V2GeO6(100) surface (C2/m), 20.6 Å thick layer
functional: HSE06
electron work function: 7.04 eV

Sc9NbGe6 (P-6), dopants on nearby sites
functional: GGA-PBEsol
remark: doubtful: the average over energy may be far from the value at the Fermi level itself, and can even change the other way
near-Fermi-level density of states (DOS, window half-width ≈ 0.4 eV): 0.710 states/eV per atom

Y2GeCl2 (R-3m), atomically thin sheet, layer count 2
functional: HSE06+D3
CBM depth below vacuum: 3.90 eV

Ti2Pt (I4/mmm)
functional: GGA-PBEsol
near-Fermi-level density of states (DOS, window half-width ≈ 0.4 eV): 0.733 states/eV per atom

Nb7C3N4 (P-6m2), boron atom occupying a carbon lattice site (site 2 of 2), doped with 11.1% boron
functional: r2SCAN-L
near-Fermi-level density of states (DOS, window half-width ≈ 0.4 eV): 0.514 states/eV per atom

MgPd3In3 (R-3m), gallium atom occupying an indium lattice site, 1-in-12 replacement
functional: r²SCAN
substitution energy: 0.12 eV

TiTe2 (P63mc), atomically thin sheet, layer count 4
functional: r2SCAN+D3(BJ)
⟨dNN⟩: 2.763 Å
vertical height h between the lowest and highest atoms: 23.83 Å
average interlayer spacing: 6.797 Å

HfPdSi(10-10) surface (P-62m), 7.6 Å thick layer
functional: r2SCAN+rVV10+SOC
near-Fermi-level density of states (DOS, window half-width ≈ 0.2 eV): 0.392 states/eV per atom

BaAu2GaSi (Cmme), nickel atom occupying a gold lattice site (4-fold site), 1-in-12 replacement
functional: r2SCAN+rVV10
substitution energy: 0.34 eV

Sr2CoAuN (P4/mmm), neutral cobalt on the gold site, 30-atom supercell
functional: r2SCAN+rVV10
remark: doubtful: the cells may be in different spin or electronic states, so their differences needn't come from the stated change
near-Fermi-level density of states (DOS, window half-width ≈ 0.4 eV): 0.441 states/eV per atom

ordered InAs0.5Sb0.5(110) surface (I-42d), 6.7 Å thick layer
functional: HSE06
CBM depth below vacuum: 4.26 eV

Cd2ZnSSe2 (Pm), neutral Cd vacancy (site 2 of 4), 48-atom cell
functional: BEEF-vdW
remark: doubtful: the moment doesn't fit the electron count, so bands are partly filled on this k-mesh
total spin magnetic moment of the cell: 0.748 μB
maximum local spin moment: 0.097 μB

Re2Al (I4/mmm)
functional: r²SCAN
volumetric mass density: 15.57 g cm⁻³
⟨dNN⟩: 2.630 Å
average bond length from Re to its 8 closest atoms: 2.637 Å

TlCuF3 (I4/mcm)
functional: GGA-PBEsol
remark: without LO-TO splitting
highest optical phonon frequency at Γ: 459 1/cm

Ga2Al3P3Sb2 (Cm)
functional: GGA-PBEsol
theoretical largest spacing between adjacent energy levels near the Fermi level: 0.544 eV
theoretical gap between the highest occupied and lowest unoccupied levels: 0.544 eV

Pd2ZnIn (Fm-3m), (110) surface, 11.1 Å film
functional: r2SCAN-L
remark: doubtful: it includes the strain energy of another functional's geometry
E_surf: 0.93 J m-2